SiO<sub>2</sub>/Si(111) interface, O atom (bonded to 2 Si at 1.63 to 1.66 Å with an angle of 137°; 3.3 Å from the defect's centre; 0.8 Å into the amorphous SiO2 from the interface) at interstitial H (charge 0; spin moment 1 μB; 2.0 Å into the amorphous SiO2 from the interface) in a stack
functional: PBEsol ΔSCF on HSE06 geometries
remark: atoms' shifts narrowly missed their lab check; one small model of the interface; a bond of the stack has broken
initial-state (IS) core-level shift ΔE<sub>IS</sub> of O 1s, with the mean binding energy inside the defect-free amorphous SiO<sub>2</sub> taken as zero: 0.06 eV
final-state contribution to the O 1s core-level shift relative to the mean line inside defect-free amorphous SiO<sub>2</sub>: -1.17 eV

hydroxylated hexagonal La2O3(0001), with 10.0 OH per nm², surface O atom (bonded to 3 La, and to Hf of the adsorbate; 1.0 Å below the adsorbate-free surface's top heavy atom) beside the adsorbed product of the step O-Hf(C5H5)(NMe2)2* + H2O → O-Hf(C5H5)(NMe2)(OH)* + HNMe2 (earlier: HfCp(NMe2)3 binds at O-H and loses NMe2 as HNMe2), coverage 0.83 per nm²
functional: r2SCAN ΔSCF on r2SCAN+rVV10 geometries
remark: its lab check passed, but had no case like this; one of several forms of this termination; the surface is metastable, as it has a lower form; the substrate's O line converged slowly; the product may have lower forms
initial-state contribution to the O 1s core-level shift relative to the substrate peak: 0.23 eV

hydroxylated α-Al2O3(0001), with 15.3 bridging OH per nm², O atom (in C4H10AlO4; bonded to O and C) of the adsorbed product of the step O-AlMe(OiPr)* + O3 → O-AlMe(OCMe2-OOOH)* (earlier: AlMe2(OiPr) monomer binds at O-H and loses Me as CH4), coverage 0.73 per nm²
functional: r2SCAN ΔSCF on r2SCAN+rVV10 geometries
remark: its lab check passed, but had no case like this; the product may have lower forms
initial-state contribution to the O 1s core-level shift relative to the substrate peak: 3.00 eV

SiO<sub>2</sub>(101) (α-cristobalite, single SiOH: 4.9 nm⁻²), O atom (in C6H18N3O3Zr; bonded to H and O; donating an H bond to O) of the adsorbed product of the step O-Zr(NMe2)3* + O3 → O-Zr(NMe2)2(NMeCH2-OOOH)* (earlier: Zr(NMe2)4 binds at O-H and loses NMe2 as HNMe2), coverage 0.61 per nm²
functional: r2SCAN ΔSCF on r2SCAN+rVV10 geometries
remark: its lab check passed, but had no case like this; the product may have lower forms
initial-state contribution to the O 1s core-level shift relative to the substrate peak: 1.56 eV

a-InGaZnO<sub>4</sub> functionalized with OH at 6.9 groups/nm², O atom (in a molecule with no bond to the surface; bonded to H and O; donating an H bond to O; one of 2 alike) of intact adsorbed H2O2, coverage 0.86 per nm²
functional: r2SCAN ΔSCF on r2SCAN+rVV10 geometries
remark: its lab check passed, but had no case like this; one small patch, and a learned potential made the glass; the surface is metastable, as it has a lower form
initial-state contribution to the O 1s core-level shift relative to the substrate peak: 1.96 eV

Al<sub>2</sub>O<sub>3</sub>-covered, gallium-terminated GaAs(001), O atom (bonded to 1 Al at 1.81 Å and 2 Ga at 1.91 Å; 1.9 Å from the defect's centre; 0.3 Å into the amorphous Al2O3 from the interface) at a Ga dangling bond (backed by two As and one O) (charge 0; spin moment 1 μB; 0.5 Å into the GaAs from the interface) in a stack
functional: PBEsol ΔSCF on HSE06 geometries
remark: atoms' shifts narrowly missed their lab check; one small model of the interface
O 1s ΔBE, initial-state part (with defect minus without, same atom): -0.01 eV
O 1s chemical shift due to final-state effects, relative to the same atom in the defect-free system: -0.18 eV

clean m-HfO<sub>2</sub>(001), O atom (bonded to 2 O) of intact adsorbed O3, coverage 0.95 per nm²
functional: r2SCAN ΔSCF on r2SCAN+rVV10 geometries
remark: its lab check passed, but had no case like this; the surface is metastable, as it has a lower form; at best metastable, as a reacted form is lower; a bond of the surface opens
initial-state contribution to the O 1s core-level shift relative to the substrate peak: 4.16 eV

amorphous InGaZnO<sub>4</sub> with an amorphous Al<sub>2</sub>O<sub>3</sub> overlayer, O atom (bonded to 3 Ga at 1.88 to 1.98 Å; 2.3 Å from the defect's centre; 4.1 Å into the amorphous InGaZnO4 from the interface) at N on O's site with added H (charge +5; spin moment 1 μB; 3.7 Å into the amorphous InGaZnO4 from the interface) in a stack
functional: PBEsol ΔSCF on HSE06 geometries
remark: atoms' shifts narrowly missed their lab check; one small model of the interface; includes a wider rearrangement of the stack; an unsure alignment; atoms move off their sites
initial-state (IS) core-level shift ΔE<sub>IS</sub> of O 1s, with the mean binding energy inside the defect-free amorphous InGaZnO<sub>4</sub> taken as zero: 1.27 eV
final-state contribution to the O 1s core-level shift relative to the mean line inside defect-free amorphous InGaZnO<sub>4</sub>: 0.35 eV

amorphous InGaZn<sub>4</sub>O<sub>7</sub> with an amorphous Al<sub>2</sub>O<sub>3</sub> overlayer, O atom (bonded to 1 H at 0.99 Å, 1 Zn at 1.97 Å and 1 In at 2.16 Å; bonded to the added H; 6.3 Å into the amorphous InGaZn4O7 from the interface) at N on O's site with added H (charge +3; spin moment 1 μB; 5.8 Å into the amorphous InGaZn4O7 from the interface) in a stack
functional: PBEsol ΔSCF on HSE06 geometries
remark: atoms' shifts narrowly missed their lab check; one small model of the interface; includes a wider rearrangement of the stack; atoms move off their sites
O 1s ΔBE, initial-state part (with defect minus without, same atom): 1.21 eV
O 1s chemical shift due to final-state effects, relative to the same atom in the defect-free system: 0.69 eV

rutile TiO2 [P42/mnm], Cr on Ti's site, charge +2, atom: O with 1 Cr at 1.69 Å and 2 Ti at 2.16 to 2.22 Å, 1.7 Å from the defect
functional: r2SCAN ΔSCF
remark: such values missed their lab check
initial-state O 1s binding-energy shift with respect to the pristine crystal: 1.43 eV

bare (010)-oriented β-Ga<sub>2</sub>O<sub>3</sub> surface, O atom (bonded to Mo, and to Ga of the surface) of intact adsorbed MoO2Cl2, coverage 0.73 per nm²
functional: r2SCAN ΔSCF on r2SCAN+rVV10 geometries
remark: its lab check passed, but had no case like this; the surface is metastable, as it has a lower form; at best metastable, as a reacted form is lower
initial-state contribution to the O 1s core-level shift relative to the substrate peak: 1.14 eV

zircon-type ZrSiO<sub>4</sub>, oxygen–zirconium divacancy, charge 0, atom: O with 1 O at 1.49 Å and 1 Si at 1.70 Å, 1.9 Å from the defect
functional: r2SCAN ΔSCF
remark: such values missed their lab check
initial-state O 1s binding-energy shift with respect to the pristine crystal: 2.01 eV